r2SCAN with HSE06 band edges run on Ge2 Mg1 O5 (space group No. 2), O self-interstitial (Oᵢ), growth conditions giving the lowest defect formation energy finished: formation energy (E_F = E_g/2) = 3.76 eV
r2SCAN with HSE06 band edges run on MgScGaO4 (space group Imma), Al on Mg's site finished: ε(+1/0) − E_v = 4.73 eV, donor ionization energy (+1/0) = 0.04 eV
r2SCAN with HSE06 band edges run on B-Ta₂O₅ (space group No. 15), Fe-for-Ta substitution (Fe_Ta) finished: ε(-2/-3) − E_v = 3.82 eV, E_c − ε(-2/-3) = 0.87 eV
HSE06 run on Ca1 Ga2 S4 (space group No. 70), Gd-for-Ca substitution (Gd_Ca), on the 8a site, fractional coordinates 0.12, 0.12, 0.12 (remark: 4f levels left out) finished: ε(+1/0) − E_v = 3.41 eV, donor ionization energy (+1/0) = 0.54 eV, acceptor ionization energy (0/-1) = 3.56 eV, E_c − ε(0/-1) = 0.39 eV, ε(-1/-3) − E_v = 3.85 eV, E_c − ε(-1/-3) = 0.10 eV
r2SCAN run on Ag1 Au1 F4 (space group No. 140), (100) surface plane, terminated by 2 F, with AgAu beneath finished: azimuthally averaged tensile surface stress = 0.2 N/m
HSE06 run on F3 Mg3 N1 (space group No. 221), (210) surface plane, Mg₂NF-terminated, with MgF₂ beneath, from the bulk band edges finished: conduction band minimum below the vacuum level = 0.40 eV
HSE06 run on GeO2 (space group P3121), F migration by the interstitial mechanism, α-quartz, charge +1 finished: migration barrier along [0 0 1] = 1.45 eV
HSE06 run on CaCl₂·6H₂O (space group No. 150), (0001) surface plane, terminated by 3 H, with 3 O beneath, from the bulk band edges finished: conduction band minimum below the vacuum level = 1.80 eV
r2SCAN run on Al1 Cu1 O6 Te1 (space group No. 102), (101) surface plane, O-terminated, with Cu, O, O and Te beneath, from the bulk band edges finished: valence band maximum below the vacuum level = 7.52 eV
r2SCAN+rVV10 with HSE06 band edges run on Bi2 Se3 (space group No. 12), H in an interstitial position (Hᵢ), growth conditions giving the lowest defect formation energy finished: formation energy (E_F = E_g/2) = 0.82 eV
HSE06 run on C₂H₇N₄NaO₂ (space group No. 62), (011) surface plane, H-terminated, with H₃N beneath, from the bulk band edges finished: conduction band minimum below the vacuum level = 0.54 eV
r2SCAN+rVV10 with HSE06 band edges run on HgZn2Se3 (space group Cc), interstitial Se, in the growth that favours it most finished: energy of formation for net charge +2 with the electron chemical potential at the VBM = 1.66 eV, energy of formation for net charge +1 with the electron chemical potential at the VBM = 1.70 eV, energy of formation for net charge 0 with the electron chemical potential at the VBM = 2.08 eV, energy of formation for net charge -1 with the electron chemical potential at the VBM = 4.33 eV
r2SCAN+rVV10 run on As1 Cs3 Se4 (space group No. 62), (011) surface plane, Se-terminated, with Cs beneath, from the bulk band edges finished: conduction band minimum below the vacuum level = 3.11 eV
r2SCAN run on Cr2 Te3 (space group No. 163), (101̄0) surface plane, terminated by half a plane of Cr₂Te₄, with Cr₃Te₄ beneath finished: outward relaxation of surface Cr atoms relative to the slab center = -0.41 Å
r2SCAN run on Ag1 F1 Sr1 Te1 (space group No. 129), neutral Ag-site vacancy (V_Ag), Ag-rich limit finished: defect formation energy = 0.63 eV
r2SCAN run on Co6 Ge4 Sc1 (space group No. 187), (101̄0) surface plane, terminated by 2 Co, with Ge beneath finished: work function = 4.08 eV
r2SCAN with HSE06 band edges run on Ba1 Ga2 O8 Si2 (space group No. 15), P-for-Si substitution (P_Si), 8f site at (0.08, 0.36, 0.52) finished: number of unpaired electrons in the +1 charge state = 0.00, number of unpaired electrons in the 0 charge state = 1, number of unpaired electrons in the -1 charge state = 0.00
r2SCAN run on Sc2 Y1 (space group No. 12), (001) surface plane, Y-terminated, with Sc beneath finished: work function = 3.15 eV
r2SCAN run on Al18 Mg3 Mo2 (space group No. 227), (100) surface plane, terminated by 4 Al, with Al beneath and, on the other side, terminated by 2 Al, with MgAl₄ beneath finished: γ_avg = 1.19 J/m², isotropic part of the mean tensile surface stress = 2.4 N/m
HSE06 run on BaSb2B4O12 (space group C2/c), (001) surface, ending in half a plane of Sb over O, from the bulk band edges finished: conduction band minimum below the vacuum level = 2.57 eV
r2SCAN with HSE06 band edges run on Ga1 O6 Sr2 Ta1 (space group No. 87), Si-for-Ga substitution (Si_Ga), growth conditions giving the lowest defect formation energy (remark: further charges may be stable) finished: formation energy (E_F = E_g/2) = 0.47 eV
DD-RSH-CAM run on Cd1 Ga1 N1 O1 (space group No. 29), C-for-N substitution (C_N) finished: ε(+1/0) − E_v = 0.84 eV, donor ionization energy (+1/0) = 1.23 eV, acceptor ionization energy (0/-1) = 1.65 eV, E_c − ε(0/-1) = 0.43 eV
r2SCAN run on Pd3 Ti2 (space group No. 63), (110) surface plane, Pd-terminated, with Ti beneath finished: surface energy σ = 1.91 J/m²
HSE06 run on γ-Sr₂GeSe₄, Sb-for-Ge substitution (Sb_Ge) finished: ε(+1/0) − E_v = 1.84 eV, donor ionization energy (+1/0) = 0.87 eV, acceptor ionization energy (0/-1) = 2.04 eV, E_c − ε(0/-1) = 0.66 eV
r2SCAN with HSE06 band edges run on O-form P₂O₅, Cu in an interstitial position (Cuᵢ) finished: number of unpaired electrons in the +2 charge state = 1, number of unpaired electrons in the +1 charge state = 0.00, number of unpaired electrons in the -1 charge state = 0.00
r2SCAN run on Ga2 Hf6 Ni1 (space group No. 189), neutral Ni-site vacancy (V_Ni), Ni-rich limit finished: unrelaxed defect formation energy = 2.20 eV, total magnetic moment change ΔM = 0.0 μB
r2SCAN run on Al1 B2 (space group No. 191), (101̄0) surface plane, terminated by half a plane of Al, with B beneath finished: surface energy σ = 2.39 J/m²
r2SCAN run on Co2 Ge2 Sr1 (space group No. 139), dilute P impurity (remark: it replaces Ge) finished: dissolution enthalpy under solute-saturated conditions = 0.08 eV, ΔV = -3.5 Å³ per solute atom
r2SCAN+rVV10 with HSE06 band edges run on sulvanite-type Cu₃VTe₄ (space group No. 215), Si-for-vanadium substitution (Si_V), growth conditions giving the lowest defect formation energy finished: formation energy (E_F = E_g/2) = 0.87 eV
r2SCAN run on Ca1 O4 Sn2 (space group No. 74), (011) surface plane, terminated by half a plane of Ca, with Sn beneath, from the bulk band edges finished: conduction band minimum below the vacuum level = 1.51 eV
r2SCAN+U run on Ba2 O8 Si2 V1 (space group No. 100), neutral O-site vacancy (v_O), Wyckoff position 2a at (0, 0, 0.77), O-rich limit finished: total magnetic moment change ΔM = 2 μB
r2SCAN with HSE06 band edges run on Ca4 O5 Sr1 (space group No. 12), Ca-site vacancy (V_Ca), lattice site 4i, frac. coords [0.4, 0, 0.6] finished: zero-phonon energy for electron capture at a centre of charge -1 = 3.70 eV, E_rel (e⁻ capture at q = -1) = 0.91 eV, ⟨ħω⟩ (e⁻ capture, initial q = -1) = 49 meV, HR factor S, lower limit (e⁻ capture, charge state -1) = 18.7, classical CC-diagram barrier to nonradiative electron trapping by a defect of charge -1 = 2.14 eV, emission peak energy for radiative electron capture in charge state -1 = 2.79 eV